DFT results

At the r²SCAN level, ZrSnS₄ [P2₁, #4] shows a volume of 22 A^3/atom. At the r²SCAN level, a Sc₆ReO₁₂(10-11) slab [R-3, #148] (11.7 Å thick film) shows a γ_surf of 1.5 J m-2.